Computed values

Zr4PdAu (P4/mmm), neutral Au-on-Pd antisite, 24-atom cell by HISS → near-Fermi-level density of states (DOS, window half-width ≈ 0.4 eV) 0.492 states/eV per atom
ZrHfGe₂As₂ (P4mm) by SCAN+rVV10 → near-Fermi-level density of states (DOS, window half-width ≈ 0.4 eV) 0.314 states/eV per atom
Zr2Ir (I4/mcm), (101) surface, 10.6 Å film by PET-OMat-S (machine-learned potential) → surface energy σ 1.71 J/m2
MnFe₃Ni intermetallic (I4mm), (110) surface plane, slab thickness = 5.9 Å by DFT (r2SCAN) (remark: doubtful) → E_vac − EF 4.53 eV
magnesium lead sulfide MgPb₇S₈ (C2/m) by DFT (r2SCAN) → effective mass of electrons 0.23 m_0
NbNi₂ intermetallic (Fd3̄m), Hf at the Nb position, on 1 of 8 sublattice sites by hybrid DFT (HSE06) → near-Fermi-level density of states (DOS, window half-width ≈ 0.4 eV) 0.642 states/eV per atom, electron spin polarization in an energy window around EF 5.16 %, largest on-site spin moment 0.695 Bohr magnetons
InVSe2 (P-6m2), (11-20) surface, 6.6 Å film by DFT (PBEsol) → surface energy σ 0.90 J/m2
tin germanide SnGe₂ (I4₁/amd), (001) surface plane, film thickness: 9.0 Å, termination: H by DFT (PBEsol) → VBM depth below vacuum 4.55 eV
chromium cobalt boride Cr₂CoB₂ (P4/mbm) by DFT (PBEsol) → near-Fermi-level density of states (DOS, window half-width ≈ 0.2 eV) 0.909 states/eV per atom, electron spin polarization in an energy window around EF -37.82 %, G_Hill 179.0 GPa, VRH Young's modulus 453.0 GPa, elastic stiffness c11 543.0 GPa, elastic stiffness c12 164.2 GPa
uranium cobalt arsenide UCoAs₂ (P4/nmm), (100) surface plane, slab thickness = 3.9 Å by DFT (PBEsol) → average nearest-neighbor distance ⟨dNN⟩ 2.505 Å, slab thickness d between the centres of the outermost atoms 3.160 Å, shortest nearest-neighbor distance 2.285 Å
Zr₃Pt₂AuAl₃ intermetallic (P6̄2m), (101̄0) surface plane, slab thickness = 11.8 Å by PET-MAD-S 1.6 (machine-learned potential) → surface energy σ 2.11 J/m2
palladium platinum germanide PdPtGe (I4̄m2), (100) surface plane, slab thickness = 7.9 Å by r²SCAN+SOC → E_vac − EF 4.92 eV